Simulation summary

SrLaF5 (space group C2/c) by r2SCAN+SOC → formation enthalpy -4.3 eV atom⁻¹
NbSbS (space group Immm) by HSE06 → formation enthalpy -0.4 eV atom⁻¹
ZnTaN2 (space group I41/amd) by r²SCAN → formation enthalpy -0.6 eV atom⁻¹
PdBaAs (space group P-6m2) by PBEsol → formation enthalpy -0.9 eV atom⁻¹
Sb2InGaS6 (space group R3) by LDA → formation enthalpy -0.5 eV atom⁻¹
LaCo2Al (space group R-3m) by rSCAN (remark: doubtful: it includes the strain energy of another functional's geometry) → formation enthalpy -0.2 eV atom⁻¹
ordered Cd0.75Zn0.25Te (space group Cm) by SCAN (remark: doubtful: it includes the strain energy of another functional's geometry) → formation enthalpy -0.5 eV atom⁻¹
TaVNbRu (space group Imma) by HSE06 → formation enthalpy -0.3 eV atom⁻¹
Pd3Ni3GeSi2 (space group P-6) by r²SCAN → formation enthalpy -0.6 eV atom⁻¹
V2CAsP (space group P2/m) by r2SCAN+D3(BJ) → formation enthalpy -0.5 eV atom⁻¹
Mg4SnZnO6 (space group P-3m1) by r²SCAN → formation enthalpy -2.3 eV atom⁻¹
OsAgO4 (space group I-4) by PBEsol (remark: doubtful) → formation enthalpy -0.6 eV atom⁻¹
InHI (space group Immm) by RPA@r2SCAN (remark: doubtful: it includes the strain energy of another functional's geometry) → formation enthalpy -0.4 eV atom⁻¹
AgAlO2 (space group P63/mmc) by LDA (remark: doubtful: it includes the strain energy of another functional's geometry) → formation enthalpy -2.2 eV atom⁻¹
ordered CdS0.2Te0.8 (space group I-4m2) by PET-OMAD-S (machine-learned potential) → formation enthalpy -0.4 eV atom⁻¹
Sc3As2S (space group Immm) by HSE06 → formation enthalpy -1.8 eV atom⁻¹